DFT results

Crystal & Symmetry & Method & Theoretical E$_{gap}$ [eV] \\
\hline
Ca$_{4}$TcN$_{5}$ (calcium technetium nitride) & I4, #79 & r2SCAN & 1.31 \\